Computed values

Task: estimate the PBEsol ΔSCF on r2SCAN+rVV10 geometries result for a surface Ta atom (bonded to H and 3 N, and to C of the adsorbate; level with the adsorbate-free surface's top heavy atom) beside reacted HCOOH (split into CH2O (on Ta) and O (on Ta)) on bare θ-TaN(0001), ending in Ta (1.12 nm⁻² coverage) (remark: its lab check passed, but had no case like this; the surface is metastable, as it has a lower form; its calibration, in a metal, may not carry over; other products may be lower).
Answer: Ta 4f7/2 core-level binding energy (CLBE, Fermi-level reference, aligned to one measured peak) 22.72 eV

Q: What does RPBE ΔSCF on r2SCAN+rVV10 geometries give for a surface Ta atom (bonded to 10 Ta, and to 3 C and N of the adsorbate; 0.1 Å above the adsorbate-free surface's top heavy atom) beside intact adsorbed pyridine on Ta(110) (clean surface) (0.81 nm⁻² coverage) (remark: its lab check passed, but had no case like this)?
A: The Ta 4f7/2 core-level binding energy (CLBE, Fermi-level reference, aligned to one measured peak) is 22.14 eV and the Ta 4f7/2 core-level shift with respect to the substrate line is 0.57 eV.